DFT results

When a ScNi/N-terminated diamond(111) stack is calculated with DFT-r2SCAN, the interfacial energy γ is 1.21 J/m2. We ran DFT-r2SCAN on a Rh/GaN(0001) stack and found that its interfacial energy γ is 0.94 J/m2. When an Ag3Sn/AlN(10-10) stack is calculated with DFT-r2SCAN, the interfacial energy γ is 1.94 J/m2. When a Zr3Ga2/3C-SiC(001) stack is calculated with DFT-r2SCAN, the interfacial energy γ is 1.22 J/m2.